First-principles data

At the DFT-r2SCAN level, a (100)-oriented surface of cubic C (carbon) (space group Fd-3m, cubic) (reconstructed surface, 2.52 × 5.03 Å in-plane cell, 19.6 Å slab cut between planes separated by 0.89 Å, carbon site 0.68 Å deeper than the outermost atom) shows a Bader charge of 0.04 e and a shortest C-C interatomic distance of 1.507 Å. At the DFT-r2SCAN level, a (110)-oriented surface of cubic MgO (magnesium oxide) (space group Fm-3m, cubic) (16.3 Å slab cut with a step profile, in-plane cell lengths 4.20 and 5.93 Å, O lying 1.45 Å inward of the outermost atom) shows a Bader charge of -1.66 e and a minimum O-Mg distance of 1.974 Å.